Task: estimate the DFT (r2SCAN) result for bismuth substituting for gold (Bi_{Au}) in B11 TiAu (25% Bi).
Answer: density of states within about 0.4 eV of the Fermi level 0.954 states/eV per atom

Q: What does optPBE-vdW give for tetragonal Ti-Pd-Zn compound TiPd2Zn (I4/mmm) (remark: doubtful: the average over energy may be far from the value at the Fermi level itself, and can even change the other way)?
A: The density of states within about 0.4 eV of the Fermi level is 0.788 states/eV per atom.

Q: What does vdW-DF-cx give for a neutral F interstitial in In3Al2N3As2 (Cm) (30-atom cell)?
A: The density of states within about 0.4 eV of the Fermi level is 0.078 states/eV per atom.

Task: estimate the DFT (r2SCAN) result for a neutral silicon vacancy (V_{Si}) (site 3 of 7) in monoclinic PdNi7GeSi7 (Pm) (32-atom cell).
Answer: density of states within about 0.4 eV of the Fermi level 0.290 states/eV per atom

Task: estimate the r²SCAN+rVV10 result for manganese substituting for vanadium (Mn_{V}) (site 1 of 4) in rhombohedral hafnium niobium vanadium carbide (HfNbV2C4) (R3m) (25% Mn).
Answer: density of states within about 0.4 eV of the Fermi level 0.371 states/eV per atom, spin polarisation near the Fermi level -9.63 % and largest spin moment on one atom 2.552 μB

Q: What does DFT (PBEsol) give for monoclinic Y2Fe2CSn2 (C2/m)?
A: The density of states within about 0.4 eV of the Fermi level is 0.612 states/eV per atom.

Q: What does HSEsol give for a neutral rhodium vacancy (V_{Rh}) in tetragonal Mg-Rh compound Mg2Rh (I4/mmm) (27-atom cell)?
A: The density of states within about 0.4 eV of the Fermi level is 0.265 states/eV per atom.

Q: What does N12 give for tetragonal Ta-Mn-Au compound Ta2MnAu9 (P4/mmm)?
A: The density of states within about 0.4 eV of the Fermi level is 1.216 states/eV per atom, the spin polarisation near the Fermi level is -18.99 % and the largest spin moment on one atom is 3.975 μB.